Calculated properties

free-standing (10-11) La2O3 slab (hexagonal, P-3m1) comprising 6 cation layers, 3.9 × 3.9 × 6.1 Å cell setting, 2×1 lateral supercell, uptake of 5 H2O per 55 Å² of each surface | LDA on r²SCAN+rVV10 geometries (remark: not checked against measurements; sensitive to the arrangement of H) | magnitude of the difference between its faces' vacuum levels: 0.01 eV
Br/Ge(111) at a coverage of one Br on every top-layer Ge atom, etch step (*Ge)3GeBr + H(g) → (*Ge)2GeHBr + *Ge• (H• breaking the Ge-Ge back bond), A_cell = 1.25 nm² | HSE06-D3(BJ)//r²SCAN+rVV10 (remark: not checked against measurements; its electronic state is in doubt) | reaction energy (from the separated reactants to the product): -0.51 eV
amorphous In-Ga-Zn-O (In:Ga:Zn = 10:1:1), O atom (bonded to 4 In; 3.97 Å from the defect) at interstitial H (charge -1; as H on metal; nearest metals In at 1.8 Å, In at 2.6 Å, In at 2.9 Å, In at 3.0 Å and In at 3.1 Å) | r²SCAN (remark: such values missed their lab check; a learned potential made the glass; the structure isn't a minimum in HSE06; usually not the lowest form at this charge) | quadrupole coupling C_Q of ¹⁷O: -1.52 MHz | field-gradient asymmetry η: 0.12
the aqueous cleavage of the Ge-Ge bond of GeH2(OH)-GeH3 (a cluster model of germanium) by NH2O⁻, 3 further explicit waters, etchant at 1 mol/L, associative path | ωB97M-V/SMD//B3LYP-D4 (remark: this method missed its lab check) | electronic energy of the reactant complex relative to the separated reactants: -48.7 kJ/mol | electronic energy of the first intermediate relative to the separated reactants (adduct): -49.8 kJ/mol | electronic energy of the second transition state relative to the separated reactants (Ge-Ge breaks): 2.8 kJ/mol | electronic energy of the second intermediate relative to the separated reactants (with the bond broken and a new group on the center): -9.1 kJ/mol | electronic energy of the third transition state relative to the separated reactants (H transfer): 31.3 kJ/mol | electronic energy of the product complex relative to the separated reactants: -42.4 kJ/mol
SiH2Cl2(ads) → SiHCl2(ads) + H(ads) on TiSi2(111) (C54 phase, Si termination, I precoverage 5.9 nm⁻²), slab cell with a surface area of 1.36 nm² | harmonic transition-state theory on r²SCAN+rVV10//rev-vdW-DF2 (remark: the same calculation in rev-vdW-DF2 missed its lab check on clean surfaces' barriers; the surface itself rearranges; the layer rearranges into a lower form than its reference; the layer has a lower arrangement that the search missed; counts from the reactant's rearranged layer; the top may be too high, as its layer is in a higher form than the reactant's) | log10 of the forward rate constant in s⁻¹ (200 °C): 0.2 | log10 of the forward rate constant in s⁻¹ (300 °C): 2.2 | log10 of the forward rate constant in s⁻¹ (400 °C): 3.6
bare NiAl(110) surface, ordered monolayer of the thiol C11H24S (R-SH → RS* + ½ H2, R = undecyl), coverage 4.33 molecules nm⁻², 1 per surface cell | rev-vdW-DF2 | number of gauche bonds in the tails: 0 per cell | mean number of bonds to the surface: 2 per molecule | bond length from the molecule's S to the surface's Ni: 2.27 Å | bond length from the molecule's S to the surface's Al: 2.36 Å
amorphous In-Ga-Zn-O (In:Ga:Zn = 2:1:2), O atom (bonded to 2 In, 1 Ga and 1 Zn; 3.46 Å from the defect) at an O vacancy holding two H (charge 0; as two H on metals; the missing O was bonded to 3 In and 1 Zn; nearest metals In at 2.0 Å, Zn at 2.1 Å, In at 2.2 Å, In at 2.3 Å and Zn at 3.6 Å) | r²SCAN (remark: not checked against measurements; a learned potential made the glass; with the core hole its sign may differ) | initial-state O 1s binding-energy shift (relative to its element's mean in the defect-free film): -0.28 eV | initial-state O 1s binding-energy shift (relative to the same atom without the defect): -0.04 eV
bare w-ZnO(10-10), ordered monolayer of the amine C8H19N (R-NH2 → RNH2*, R = octyl), coverage 4.47 molecules nm⁻², 3 per surface cell | optB88-vdW on rev-vdW-DF2 geometries (remark: not checked against measurements) | reaction energy per molecule (from the uncoated surface and the gas, negative if favourable): -2.21 eV
the gas-phase ligand exchange MgCp2 + Al(CH3)3 → Mg(CH3)Cp + Al(CH3)2Cp | collision-limit rate theory on ωB97M-V//ωB97X-D3(BJ) (remark: not checked against measurements; no saddle was found, and the real rate may be far lower; one step's saddle wasn't found in DFT) | log10 of an upper bound on the reaction probability per collision (100 °C, high-pressure limit): -9.6 | log10 of an upper bound on the reaction probability per collision (200 °C, high-pressure limit): -7.4 | log10 of an upper bound on the reaction probability per collision (300 °C, high-pressure limit): -5.9 | log10 of an upper bound on the reaction probability per collision (400 °C, high-pressure limit): -4.9
Ge–H bond of Ge(GeH3)3–H, a germanium cluster model, cleaved by HF2⁻ with NH4⁺ in water, reactants plus 3 explicit H2O, preformed etchant complex conc. 1 M, direct non-adduct route | LC-ωPBE-D3(BJ)/SMD//B3LYP-D4 (remark: this method missed its lab check) | Gibbs energy of the reactant complex relative to the separated reactants (25 °C): 14.9 kJ/mol | Gibbs energy of the transition state relative to the separated reactants (Ge-F forms, Ge-H breaks and H transfer, 25 °C): 135.9 kJ/mol | Gibbs energy of the product complex relative to the separated reactants (25 °C): 23.0 kJ/mol
4H-silicon carbide [P63mc, No. 186], pair made of a P atom occupying a Si lattice site and interstitial O (P_Si–O_i), 4H polytype, charge -1, Cs symmetry, local vibrational mode: the 4th highest of 5, mostly of atoms other than the defect's O and P, in a phonon gap | r²SCAN | share of the mode's kinetic energy (on a C 1.91 Å from the defect's P): 0.03
RhCl(CO)2* → Rh(CO)2* + Cl* on Rh(211) precovered with 7.5 NH/nm², slab cell with a surface area of 1.07 nm² | harmonic transition-state theory on optB88-vdW//rev-vdW-DF2 (remark: the same calculation in rev-vdW-DF2 missed its lab check on clean surfaces' barriers; the layer rearranges into a higher form than its reference, and a lower one may exist; an adsorbed state may be short-lived; may be too fast, as any rise to the separated fragments isn't counted) | log10 of the forward rate constant in s⁻¹ (200 °C): 12.5 | log10 of the forward rate constant in s⁻¹ (300 °C): 12.5 | log10 of the forward rate constant in s⁻¹ (400 °C): 12.5
clean Si0.5Ge0.5(001)-(2×1) with ain-plane = a_Si (ε = −2.0%), reaction SiH3CH3(g) → SiH2CH3* + H* (dissociative adsorption; SiH2CH3 goes to the Ge atom and H to the Si atom) at the two atoms of one dimer (bare Si and bare Ge), in-plane supercell area 2.36 nm² | rev-vdW-DF2//r²SCAN+rVV10 (remark: not checked against measurements; one random arrangement of the alloy) | adsorption energy before reaction (negative if bound): -0.57 eV | reaction energy (from the separated reactants to the product): -1.59 eV
Mn_Ni substitutional defect at the NiAl(110)/Ru(0001) coincidence-lattice interface, one solute atom per 0.93 nm², with Ru strained -0.2% and -2.2% to fit a 8:15 surface-cell match at 30° rotation | GGA-PBEsol (remark: not checked against measurements; an idealized interface, with no sites tried inside the Ru) | segregation energy from a substitutional site in bulk NiAl (negative if bound) (most stable site): -0.58 eV
gas-phase abstraction Ru(cymene)(chd) + CH3 → Ru(cyclo[CH2CHCHCHCHCH])(cymene) + CH4, chd: 1,3-cyclohexadiene, cymene: p-cymene | ωB97X-D3(BJ) | C-H distance (reacting bond in the first reactant): 1.11 Å | C-H Mayer bond order (reacting bond in the first reactant): 0.93 | Hirshfeld charge on the Ru in the first reactant: 0.32 e | Hirshfeld charge on the C at the reaction site in the first reactant: -0.08 e
amorphous phase of Y2O3, reaction Y-O + H2 → Y-H + H-O of one molecule with one Y-O bond, local geometry of one bond selected for a low transition state: length 2.32 Å, Y–O–Y angles involving it 96° and 131°, 6 O nearest neighbours at the attacked Y, 3 Y at the leaving O | PBE0-D3(BJ) on r²SCAN+rVV10 geometries (remark: a learned potential made the glass) | calculated gap of the cell at Γ (before the molecule comes): 5.98 eV | calculated gap of the cell at Γ (with the molecule beside it, before it reacts): 6.09 eV | calculated gap of the cell at Γ (at the transition state): 6.09 eV | calculated gap of the cell at Γ (in the product): 5.88 eV
SiCl4 adsorbed on the mixed nickel/silicon-terminated (111) face of NiSi already carrying 7.8 nickel adatoms per square nanometer, slab cell with a surface area of 1.16 nm² | optB88-vdW//rev-vdW-DF2 (remark: the same calculation in rev-vdW-DF2 missed its lab check on clean surfaces) | adsorption energy (negative if bound): -0.93 eV
In-Ga-O in the amorphous phase (In:Ga at. ratio 2:1), In atom (bonded to 6 O; 3.77 Å from the defect) at interstitial H (charge -1; as H on metal; nearest metals In at 1.7 Å, Ga at 2.6 Å, In at 2.8 Å, In at 3.0 Å and In at 3.4 Å) | LAK on r²SCAN geometries (remark: such values missed their lab check, which had only other elements; a learned potential made the glass; usually not the lowest form at this charge; includes a lasting rearrangement of the glass) | quadrupole coupling C_Q of ¹¹⁵In: 176 MHz
SiCl adsorbed on Ni-terminated δ-Ni2Si(100) (axes b < a < c) precovered with 3.8 SiCl per nm², slab cell with a surface area of 1.05 nm² | rev-vdW-DF2 (remark: this method missed its lab check on clean surfaces) | formation energy (against SiH4(g), HCl(g) and H2(g)): -1.97 eV | change in adsorption energy from the clean surface (positive if weaker): -0.22 eV
diffusion of the interstitial O along the coincidence interface of C54 TiSi2(001) with Ti-terminated TiN(111), matched at 7:19 surface cells, rotated by 4.2°, TiN strained by -3.1% and -3.6%, with a the shortest axis and c the longest | r²SCAN (remark: this method missed its lab check; an idealized interface; the host has moments that may be an artifact; not relaxed in its magnetic state; the interface was relaxed in a higher electronic state) | migration barrier (along [110]): 1.83 eV | migration barrier (in the plane, perpendicular to [110]): 1.83 eV | migration barrier in the easiest direction minus the bulk's: 1.37 eV | migration barrier in the easiest direction minus the bulk's, plus the segregation energy: -1.40 eV
C on O's site with added F near the interface of amorphous SiO2 on amorphous InGaZnO4, 4.0 Å into the amorphous InGaZnO4 from interface 1 | TASK (remark: one site in one model; shallow levels aren't counted; includes a wider rearrangement of the stack) | stable charge with the Fermi level at the VBM of amorphous InGaZnO4: 5 e | stable charge with the Fermi level at the CBM of amorphous InGaZnO4: 3 e
2H-aluminum nitride, pair made of a Hf atom occupying an Al lattice site and a Zn atom occupying an Al lattice site (Hf_Al–Zn_Al), most stable configuration of each charge state | DD-r²SCAN (remark: not checked against measurements) | lowest principal value of the elastic dipole (positive if it expands the crystal) (charge 0): 11.7 eV | middle principal value of the elastic dipole (positive if it expands the crystal) (charge 0): 17.8 eV | highest principal value of the elastic dipole (positive if it expands the crystal) (charge 0): 18.4 eV
clean CoSi2(111) surface with Si–Co–Si trilayer termination, P atom (bonded to 3 Si and Co of the surface) of reacted PCl3 (split into P (on Co and Si), 2 × Cl (on Si) and Cl (on Co and Si)), coverage 0.91 × 10¹⁴ cm⁻² | PBEsol ΔSCF on r²SCAN+rVV10 geometries (remark: its lab check passed, but had no case like this; other products may be lower) | core-level P 2p3/2 binding energy (from the Fermi level, calibrated to one measured line): 129.40 eV
process 2 HgI2(cr) → Hg2I4(g), P42/nmc, layered, Z(primitive) = 8 | r²SCAN+rVV10//rev-vdW-DF2 (remark: the same calculation in rev-vdW-DF2 missed its lab check on differences between like compounds) | static sublimation energy (no vibrations): 148.8 kJ/mol | sublimation enthalpy at 298 K: 143.7 kJ/mol